Q: What does r2SCAN give for Pt3Bi2S2 (I213)?
A: The shear modulus G is 12.1 GPa, the Young's modulus (Y) is 34.5 GPa, the Poisson's ratio is 0.43, the theoretical density is 11.6 g cm⁻³, the hydrostatic bulk modulus is 81.5 GPa and the universal elastic anisotropy (AU) is 1.3.

Q: What does r2SCAN give for Mn5Rh (Amm2)?
A: The ⟨q_Bader⟩(Mn) is 0.25 e and the ⟨q_Bader⟩(Rh) is -1.25 e.

Q: What does r2SCAN give for Fr3Pt2O4 (Cmcm)?
A: The me*[001] is 3.4 m0 and the electron m* (∥ a) is 12 m0.

Q: What does r2SCAN+U give for AgNi2GaF8 (Cmmm)?
A: The occupation n_4d per Ag atom is 9.9, the centroid of the occupied Ag 4d PDOS (E_VBM = 0) is -1.16 eV, the occupation n_3d per Ni atom is 8.1, the centroid of the occupied Ni 3d PDOS (E_VBM = 0) is -4.35 eV, the occupation n_4s per Ga atom is 0.4 and the centroid of the occupied Ga 4s PDOS (E_VBM = 0) is -9.15 eV.